Compound & Symmetry & Case & Method & Mean outward shift of the defect site's first shell of neighbours [Å] & Largest shift of a host atom [Å] \\
\hline
trigonal PtSeTe & P3m1 & neutral vacant Se site, cell size N_atoms = 27 & rev-vdW-DF2 & 0.096 & 0.229 \\
orthorhombic Hf₂ZrTiO₈ & Pmm2 & neutral vacant Hf site (site 1 of 2), cell size N_atoms = 24 & DFT-PBE & 0.163 & 0.288 \\